DFT results

With DFT-PBEsol, we obtain for the band of the wag of NH2 bonded to Si (mixed with the Si-N stretch of NH2 bonded to Si; 4 modes per cell) at the reacting site before the step N-H* + HfCl4 → N-HfCl3* + HCl on Si(100)-(2×1), with one NH2 and one H on each dimer, and every NH2 on the same side of the row (1.2 nm² cell) (remark: not checked against measurements; rough, from few k-points) an in-plane infrared intensity Ix + Iy per cell of 820 km/mol.
With DFT-PBEsol, we obtain for the band of the O-H stretch of hydrogen-bonded OH bonded to Si (the higher in wavenumber of 2 such; one mode per cell) at the reacting site before the step O-H* + SiMe3(NMe2) → O-SiMe2(NMe2)* + CH4 on amorphous SiO2 slab bearing 4.1 OH per square nanometer of surface (cell covering 1.5 square nanometres) (remark: not checked against measurements; one small patch, and a learned potential made the glass) a per-cell infrared absorption intensity for light polarized normal to the surface of 12 km/mol.